[B2GP-PLYP-D3(BJ)//ωB97X-D3(BJ)] gaseous Ir(OAc)⁻, doublet, rearranged, anion of: (acetato)iridium (remark: a ground state's spin is unsure; spin-contaminated): change in electronic energy from doublet to quartet = -0.03 eV
[DD-PBE0 on HSE06 geometries] silicon, substitutional tellurium (TeSi), charge +1, spin 1/2, about Td symmetry, nucleus: Si with 3 Si at 2.34 Å and 1 Te at 2.65 Å, with the most spin, mean of 4 alike (remark: probably depends on the cell's size; sensitive to the k-mesh): spin density integrated over the atom's Voronoi cell = 0.083 electrons
[DD-r2SCAN + one-dimensional multiphonon theory with HSE06 coupling] quartz (silica) in P3221, aluminum incorporated on the silicon sublattice (AlSi), net spin 1 μB at charge 0 and 0 μB at charge -1 (remark: the carrier changes its orbital on the way; from an extrapolated curve; near or past the s-wave limit, so it only shows fast capture; depends on where the coupling is taken; such values missed their lab check badly, and real capture can be far faster): hole capture cross section by direct multiphonon emission at 300 K for the defect in charge state -1 = 1.7e-15 cm²
[rev-vdW-DF2] reaction 13/6 MoSi2(s) + Mo((CH3)3CN)2(N(CH3)2)2(g) → Si3N4(s) + 19/6 MoC(s) + 4/3 SiC(s) + 15/2 CH4(g) (remark: this method missed its lab check, putting depositions too far uphill): ΔE_rxn (electronic) = -10.04 eV, reaction free energy at 200 °C with each gas at 1 bar = -14.23 eV, reaction free energy at 300 °C with each gas at 1 bar = -14.95 eV, reaction free energy at 400 °C with each gas at 1 bar = -15.66 eV
[optB88-vdW//rev-vdW-DF2] the reaction Al(C2H5)(acac)* → Al(C2H5)* + acac* on Al/Sc-terminated Al3Sc(111), acac: acetylacetonate (remark: the same calculation in rev-vdW-DF2 missed its lab check; the saddle has no imaginary mode on a rigid slab): barrier height from the adsorbed reactant to the transition state = 0.52 eV
[transition-state theory on optB88-vdW//r2SCAN+rVV10] clean Cu(111) surface, tetrakis(dimethylamido)hafnium adsorbed on a full inhibitor layer of butanethiol (bound by BuSH → C4H9S* + ½ H2; 6.1 per nm²), less one molecule per cell,, 1.48 nm² cell, gas at 10 Pa (remark: not checked against measurements; with estimated vibrations): log10(θ) at adsorption-desorption equilibrium for the intact molecule, 250 °C, reactions ignored = -7.1
[r2SCAN-D4//ωB97X-D3(BJ)] gas-phase dissociative ionization e⁻ + SnCl3(OSiMe3) → SnCl2(OSiMe3)⁺ (rearranged) + Cl + 2 e⁻ (remark: not checked against measurements): 0 K thermochemical threshold energy = 10.40 eV
[detailed balance with unit sticking on optB88-vdW//rev-vdW-DF2] Co(tmeda)Cl2 adsorbed on Co(0001), tmeda: tetramethylethylenediamine (remark: the same calculation in rev-vdW-DF2 missed its lab check on binding energies; a bond is so stretched that an adsorbate may be little more than its pieces; some starts fell apart, so it may be short-lived): log₁₀ of the desorption rate coefficient in s⁻¹ at 200 °C = -13.1, log₁₀ of the desorption rate coefficient in s⁻¹ at 300 °C = -7.5, log₁₀ of the desorption rate coefficient in s⁻¹ at 400 °C = -3.6
[PBE0-D3(BJ)//ωB97X-D3(BJ)] gas-phase EI fragmentation Rh(O2CH)2 + e⁻ → [O2CH]⁺ (rearrangement ion) + Rh(O2CH) + 2e⁻ (remark: not checked against measurements): 0 K thermochemical threshold energy = 11.49 eV
[r2SCAN ΔSCF] β-gallium oxide, silicon-aluminum pair (SiGa–AlGa), charge +1, on the Ga site with 6 O at 1.94 to 2.07 Å and the Ga site with 4 O at 1.84 to 1.87 Å, atom: Al with 6 O at 1.87 to 2.00 Å, part of the defect (remark: such values missed their lab check, which had only other elements): Al 2p core-level binding energy shift relative to substitutional Al on the Ga site in charge state 0 = 0.39 eV, Al 2p BE shift due to initial-state effects, relative to the Al-on-Ga defect at q = 0 = 0.37 eV, final-state relaxation contribution to the Al 2p BE shift (reference: Al on the Ga sublattice at charge 0) = 0.02 eV
[harmonic transition-state theory on RPBE//rev-vdW-DF2] dissociation of adsorbed SiFI into SiF* and I* on Si-terminated NiSi2(111) (remark: no saddle, as the path falls straight to the products): log10 of the forward rate constant in s⁻¹ at 200 °C = 12.4, log10 of the forward rate constant in s⁻¹ at 300 °C = 12.4, log10 of the forward rate constant in s⁻¹ at 400 °C = 12.4, log10 of the reverse rate coefficient in s⁻¹ per surface site at 300 °C, for unit coverages of the reacting species = 11.2
[r2SCAN with HSE06 band edges] α-Si3N4 in P31c, Re on Si's site, on the 6c site with 4 N neighbours at a mean 1.74 Å, with the pure elements as reservoirs (remark: not checked against measurements): formation energy for EF in the middle of the band gap = 5.84 eV, equilibrium charge state for a mid-gap Fermi level = 0.00 e
[r2SCAN+rVV10//rev-vdW-DF2] breakdown of Al(CH3)Cl2 already adsorbed on Al-terminated θ-CuAl2(001) into co-products AlCl2* and CH3* (remark: this method puts whole depositions too far uphill): surface reaction energy ΔE, each adsorbate in its own cell = 0.20 eV
[HSE06 on r2SCAN geometries] amorphous 5:1:3 indium-gallium-zinc oxide, In atom (neighbours O at 2.06, 2.13, 2.15, 2.17 and 2.20 Å; nearest metal In at 3.19 Å; 2.5 Å from the defect) at interstitial H (charge +1; as a hydroxyl; nearest metals In at 2.5 Å, In at 2.7 Å, Zn at 2.8 Å, In at 2.9 Å and In at 3.0 Å) (remark: such values missed their lab check, which had only other elements; a learned potential made the glass): QCC C_Q for In-115 = 196 MHz, electric field gradient asymmetry parameter = 0.81
[r2SCAN] indium phosphide in F-43m, in shear on (001) along [100], other stresses relaxed (remark: not checked against measurements; the crystal gives way abruptly): engineering shear strain at peak shear stress = 29.8 %
[r2SCAN molecular dynamics] Ge(100)-(2×1):Cl with one Cl per dimer Ge atom, recoil ejection of GeCl from the surface, kick along the outward normal to the group GeCl as a whole, which has 3 Ge-Ge bonds to the surface and whose Ge lies 2.03 Å below the highest atom, 1.28 nm² cell at 0 K, one trajectory after a recoil of 6.496 eV: GeCl restoring force (t = 15.89 fs) = 2.77 eV/Å, GeCl restoring force (t = 32.88 fs) = 3.54 eV/Å, GeCl restoring force (t = 52.23 fs) = 1.85 eV/Å, GeCl restoring force (t = 79.9 fs) = 0.84 eV/Å, GeCl restoring force (t = 106.51 fs) = 0.87 eV/Å, GeCl restoring force (t = 133.06 fs) = 0.86 eV/Å
[r2SCAN] amorphous 2:1:3 indium-gallium-zinc oxide, Ga atom (bonded to 4 O; to 5 O without the defect; 2.43 Å from the defect) at an O vacancy (charge 0; the missing O was bonded to 1 In, 2 Ga and 1 Zn; nearest metals Ga at 1.5 Å, In at 1.9 Å, Zn at 2.0 Å, Ga at 2.4 Å and In at 3.2 Å) (remark: such values missed their lab check; a learned potential made the glass): ⁷¹Ga QCC (C_Q) = -25.8 MHz, electric field gradient asymmetry parameter = 0.32
[HSE06] an interstitial O2 molecule in amorphous In-Ga-Zn oxide (In:Ga:Zn = 2:1:2), at a site beside a void where it rests at charge 0 as a triplet O2 molecule, with O bonded to no metal, and O bonded to Zn at 2.32 Å (remark: a learned potential made the glass; not checked against measurements, and a related check on crystals missed; one site in one model; includes a lasting rearrangement of the glass): trap depth Ec − Et (0/-) = 0.68 eV, trap depth Ec − Et (-/2-) = 0.57 eV
[ωB97M-V//ωB97X-D3(BJ)] Mo(C2H4)(CO)⁺ → Mo(CO)⁺ + C2H4 (gas phase) (remark: not checked against measurements; a ground state's spin is unsure): dissociation energy (T = 0 K) = 1.39 eV
[non-spin-polarized r2SCAN+rVV10//rev-vdW-DF2] dissociation of adsorbed Ta(CH3O)2 to adsorbed Ta(CH3O) and CH3O on Al3Ta(110) (remark: the same calculation in rev-vdW-DF2 missed its lab check; these minima needn't be the lowest): intrinsic forward barrier from the minimum immediately before the transition state = 0.076 eV, ETS − E(local minimum just after the TS) = 0.111 eV
[scalar-relativistic MP2] isolated Sb⁰–Hg⁰ atom pair, lowest electronic state found, head-on collision, by centre-of-mass energy (remark: not checked against measurements): internuclear separation at closest approach for E = 1 eV = 2.407 angstrom, internuclear separation at closest approach for E = 3 eV = 2.094 angstrom, internuclear separation at closest approach for E = 10 eV = 1.820 angstrom, internuclear separation at closest approach for E = 30 eV = 1.565 angstrom, internuclear separation at closest approach for E = 100 eV = 1.286 angstrom, internuclear separation at closest approach for E = 300 eV = 1.034 angstrom
[r2SCAN+rVV10] clean Mo(110) surface, surface Mo atom (bonded to 10 Mo, and to N of the adsorbate; 0.1 Å above the adsorbate-free surface's top heavy atom; one of 3 alike) beside the adsorbed product of the step NMe2* → NMe* + CH3* (earlier: NMe2 is adsorbed alone), coverage 0.89 per nm² (remark: the product may have lower forms): minimum bond distance r_min(Mo–Mo) = 2.64 angstrom, d_max(Mo–Mo) = 3.14 angstrom, Mo(surface)-N(adsorbate) bond distance = 2.09 angstrom
[ωB97M-V/SMD//B3LYP-D4] H2SO4-promoted aqueous-phase hydrolysis of the Si-O linkage in the Si(OH)2F-OSi(OH)3 cluster representing SiO2, 3 further explicit waters, etchant at 1 mol/L, its parts already together, associative path (remark: this method missed its lab check): electronic energy change on forming the reactant complex from the isolated reactants = -69.1 kJ mol⁻¹, relative electronic energy of TS1 (Si–O bond forming, separated reactants = 0) = -25.3 kJ mol⁻¹, Eel(INT1, adduct) − Eel(separated reactants) = -39.8 kJ mol⁻¹, ΔE(TS2, H transfer) relative to separated reactants = -10.6 kJ mol⁻¹, electronic energy of the second intermediate (adduct) relative to the isolated reactants = -33.5 kJ mol⁻¹, TS3 electronic energy (H transfer, vs. free reactants) = -11.1 kJ mol⁻¹
[ωB97X-D3(BJ)] gaseous Ga(NMe2)2, name: bis(dimethylamido)gallium: ZPVE = 4.464 eV